Computed values

Calculations on a NiSn8Zn(1 0 0) slab [C222] (t_film = 6.5 Å) with PET-OMat-S (machine-learned potential) yield a surface energy of 0.30 J/m².
Calculations on a L11 CuNi(11-20) slab (t_film = 5.0 Å) with DFT-PBE yield a work function of 4.55 eV.
With DFT-r2SCAN, we obtain for C15 V2Zr [Fd-3m] a lattice constant a of 7.338 Å. In the lab, it shows a = 7.44 Å (C15, X-ray diffraction).
With DFT-PBEsol, we obtain for an AlAsFe6N2(1 0 0) slab [I-42m] (t_film = 5.2 Å) (remark: doubtful: it includes the strain energy of another functional's geometry) a surface energy of 2.09 J/m².
With GLLB-SC, we obtain for Hf3S3TeSe2 [P31m] a computed band gap of 0.80 eV.
Calculations on an Au(0 0 1) slab [Fm-3m] (t_film = 4.1 Å) with revPBE (remark: doubtful: it includes the strain energy of another functional's geometry) yield a surface energy of 0.64 J/m². Measurements on Au (Fm-3m) find a mean surface energy of 1.41 J/m² (at melting point, in vacuum, zero creep).
Calculations on Sb_Se in a sheet of GePtS2Se2 (1 of 12 replaced) with DFT-PBEsol (remark: doubtful) yield a work function of 5.65 eV.
With PW91, we obtain for a (010) film of SiTi (~8 Å thick, outermost Ti replaced by Hf) a work function of 3.55 eV.